amorphous oxide with a metal composition of In:Ga:Zn = 1:1:2, O atom (bonded to 1 In, 1 Ga and 1 Zn; 3.14 Å from the defect) at an O vacancy (charge 0; the missing O was bonded to 2 In and 1 Ga; nearest metals Ga at 1.5 Å, In at 1.7 Å, In at 2.2 Å, Ga at 3.3 Å and Ga at 3.5 Å) by r2SCAN (remark: such values missed their lab check; a learned potential made the glass) -> quadrupole coupling C_Q of ¹⁷O 5.17 MHz, field-gradient asymmetry η 0.35
Ir(111), with a quarter layer of O in fcc hollows (2×2), band of the bend of CH bonded to two C and Ru (mixed with the C-C stretch of CH bonded to two C and Ru; C-C stretch of CH2 bonded to two C; the highest in wavenumber of 6 such; one mode per cell) at the reacting site after the step Ru(EtCp)2 → C14H17Ru* + H* (Ru(EtCp)2 dissociates at a C-H bond of an ethyl's CH3), 1.0 nm² cell by rev-vdW-DF2 (remark: such values missed their lab check in r2SCAN+rVV10; the product may have lower forms) -> harmonic wavenumber 1440 cm-1
Zn(C2H5)2 adsorbed on Cl-precovered Ru(0001) with 5.9 Cl atoms per nm², slab cell with a surface area of 1.02 nm² by r2SCAN+rVV10//rev-vdW-DF2 (remark: the same calculation in rev-vdW-DF2 missed its lab check on clean surfaces; an adsorbed state may be short-lived; only a state on top of the layer, and a chemisorbed one may have been missed) -> adsorption energy (negative if bound) -0.61 eV
interstitial O near the a-HfO2/a-In2O3 interface, interface 1, 0.0 Å into a-HfO2, bonds to 1 Hf + 2 O (q = +2) and to 2 Hf + 1 In (q = -2) by TASK (remark: one site in one model; not converged with the cell's size; the same calculation in HSE06 missed its lab check) -> effective correlation energy U (charge +1) 0.58 eV, effective correlation energy U (charge 0) 0.99 eV, effective correlation energy U (charge -1) -0.62 eV